Computed values

C28F14O6 [P21/c] was studied in MS-PBEl (remark: doubtful: it includes the strain energy of another functional's geometry), where its energy of formation equals -0.62 eV per atom.

Within SevenNet-0 (machine-learned potential), trigonal CuPbF6 [P-31c, #163] is found to have an energy of formation of -1.74 eV per atom.

Within MACE-MPA-0 (machine-learned potential), monoclinic CuAgO3 [C2, #5] is found to have an energy of formation of -0.32 eV per atom.

tetragonal Mn5AlSi4 [P4/mmm, #123] was studied in DFT-r2SCAN, where its energy of formation equals -0.21 eV per atom.

Within SCAN+rVV10, Y4AuHg [P4/mmm] is found to have an energy of formation of -0.61 eV per atom.

Within PET-OMat-S (machine-learned potential), tetragonal YIr2Ge2 [P4/nmm, #129] is found to have an energy of formation of -0.76 eV per atom.

Within DFT-r2SCAN, Na2H4InO4F [P4/nmm] is found to have an energy of formation of -1.57 eV per atom.

MgCo2O3 [Cmmm] was studied in DFT-PBEsol, where its energy of formation equals -1.21 eV per atom.

TaCoSi [Pnma] was studied in DFT-PBEsol, where its energy of formation equals -0.79 eV per atom.

cubic Mg2GeSe4 [Fd-3m, #227] was studied in DFT (LDA) (remark: doubtful: it includes the strain energy of another functional's geometry), where its energy of formation equals -0.75 eV per atom.

orthorhombic In4SnSb2Se [Aem2, #39] was studied in DFT-HSE06 (remark: doubtful: it includes the strain energy of another functional's geometry), where its energy of formation equals -0.23 eV per atom.

GaAs3Sb4Se4Te8 [Pm] was studied in PET-OMAD-S+D3(BJ) (machine-learned potential), where its energy of formation equals -0.14 eV per atom.

rhombohedral MoNi4 [R-3m, #166] was studied in MACE-MPA-0 (machine-learned potential), where its energy of formation equals 0.12 eV per atom.

orthorhombic MnAsSiO [Pmma, #51] was studied in DFT-PBEsol (remark: not the ground state; doubtful), where its energy of formation equals -0.52 eV per atom.

Within DFT-r2SCAN, orthorhombic YPdAu4 [Cmcm, #63] is found to have an energy of formation of -0.56 eV per atom.

Within SCAN, tetragonal TiRuIr2 [P4/mmm, #123] is found to have an energy of formation of -0.71 eV per atom.

rhombohedral TaMoCo3Cu [R3m, #160] was studied in DFT (LDA) (remark: doubtful: it includes the strain energy of another functional's geometry), where its energy of formation equals 0.02 eV per atom.

Zn2Cd6S7Se [P3m1] was studied in DFT (LDA) (remark: doubtful: it includes the strain energy of another functional's geometry), where its energy of formation equals -0.66 eV per atom.

Within DFT-HSE06, rhombohedral Ge3SnSeTe3 [R3m, #160] (remark: doubtful: it includes the strain energy of another functional's geometry) is found to have an energy of formation of -0.14 eV per atom.

Within optB88-vdW, orthorhombic Fe2PtAu3Ir2 [Pmmm, #47] (remark: doubtful: it includes the strain energy of another functional's geometry) is found to have an energy of formation of 0.23 eV per atom.

monoclinic C6HCl2N3O6 [C2, #5] was studied in rVV10, where its energy of formation equals -0.15 eV per atom.

tetragonal NbVNi12In2 [I4/mmm, #139] was studied in DFT-PBEsol, where its energy of formation equals -0.23 eV per atom.

monoclinic CdSnZn2Te4 [C2/m, #12] was studied in DFT-PBEsol, where its energy of formation equals -0.23 eV per atom.

orthorhombic MgBeZn3Se5 [Imm2, #44] was studied in DFT-PBEsol, where its energy of formation equals -0.77 eV per atom.